Computed values

compound & system & functional & remark & vacuum level difference between the polar faces (positive minus negative) [eV] \\
\hline
substrate-free Hf$_{0.5}$Zr$_{0.5}$O$_2$ film with a thickness of 3 cation layers, cut parallel to the (111) plane of the polar Pca21 crystal & spontaneous polarization along c, Hf and Zr on alternating atomic planes, 2:1 F-for-O exchange, 4 O replaced per 45 Å² of each surface & r²SCAN on r²SCAN+rVV10 geometries & not checked against measurements; it may have no barrier to the lower form; only metastable & -0.68 \\